orthorhombic SrVO3Cl [Pnma] | r2SCAN meta-GGA | nearest neighbours (V–O): 1.61 Å | nearest neighbours (Sr–O): 2.57 Å | nearest neighbours (O–Cl): 2.99 Å
tetragonal VFe5 [P4/mmm] | r2SCAN meta-GGA | nearest neighbours (Fe–Fe): 2.49 Å | nearest neighbours (V–Fe): 2.51 Å
cubic YScRu4 [F-43m] | r2SCAN meta-GGA | nearest neighbours (Ru–Ru): 2.61 Å | nearest neighbours (Sc–Ru): 3.07 Å | nearest neighbours (Y–Ru): 3.07 Å
orthorhombic Be3WN4 [Pmn21] | r2SCAN meta-GGA | nearest neighbours (Be–N): 1.74 Å | nearest neighbours (W–N): 1.86 Å
tetragonal Cu6NbVTe8 [P-42m] | r²SCAN+rVV10 | nearest neighbours (Cu–Te): 2.55 Å | nearest neighbours (V–Te): 2.56 Å | nearest neighbours (Nb–Te): 2.66 Å
monoclinic GaTiSnCl6 [C2] | r²SCAN+U+rVV10 | nearest neighbours (Ti–Cl): 2.37 Å | nearest neighbours (Sn–Cl): 2.67 Å | nearest neighbours (Ga–Cl): 2.81 Å
cubic ScNiRuIn [F-43m] | r2SCAN meta-GGA | nearest neighbours (Ni–In): 2.73 Å | nearest neighbours (Sc–Ni): 2.73 Å | nearest neighbours (Sc–Ru): 2.73 Å
HfPd5Ag2 [I4/mmm] | r2SCAN meta-GGA | nearest neighbours (Hf–Pd): 2.77 Å | nearest neighbours (Pd–Pd): 2.77 Å | nearest neighbours (Pd–Ag): 2.82 Å
PdZnInGa [Cm] | r2SCAN meta-GGA | nearest neighbours (Pd–Zn): 2.63 Å | nearest neighbours (Pd–Ga): 2.66 Å | nearest neighbours (Zn–In): 2.67 Å
orthorhombic LaPd2Al3 [Cmcm] | r2SCAN meta-GGA | nearest neighbours (Pd–Al): 2.50 Å | nearest neighbours (La–Al): 3.28 Å
cubic YbRhF6 [Fm-3m] | r2SCAN meta-GGA | nearest neighbours (Rh–F): 1.97 Å | nearest neighbours (Yb–F): 2.13 Å
rhombohedral Ba2Sr2In3 [R-3m] | r2SCAN meta-GGA | nearest neighbours (Sr–In): 3.47 Å | nearest neighbours (Ba–In): 3.61 Å
CeFe4Sb12 skutterudite | r2SCAN meta-GGA | nearest neighbours (Fe–Sb): 2.55 Å | nearest neighbours (Ce–Sb): 3.40 Å
CsFeScF6 [C2] | r²SCAN+U | nearest neighbours (Sc–F): 2.01 Å | nearest neighbours (Fe–F): 2.07 Å | nearest neighbours (Cs–F): 3.00 Å
tetragonal U2Cu4As5 [I4/mmm] | r2SCAN meta-GGA | nearest neighbours (Cu–As): 2.43 Å | nearest neighbours (As–As): 2.83 Å | nearest neighbours (U–As): 2.99 Å
cubic Zn4GaSn [F-43m] | r2SCAN meta-GGA | nearest neighbours (Zn–Zn): 2.63 Å | nearest neighbours (Zn–Ga): 3.10 Å | nearest neighbours (Zn–Sn): 3.10 Å